## amorphous HfO2 with 6.7 OH groups/nm², surface Hf atom (bonded to 6 O, and to As of the adsorbate; 3.3 Å below the adsorbate-free surface's top heavy atom) beside intact adsorbed AsH3, areal coverage of 0.84 per square nanometer
HSE06 ΔSCF on r2SCAN+rVV10 geometries results
remark: its lab check passed, but had no case like this; one small patch, and a learned potential made the glass; its calibration, in a metal, may not carry over; less sure for a transition metal in a compound
Hf 4f7/2 BE (vs. E_vac of the adsorbate-free surface, one-point calibration to experiment): 20.75 eV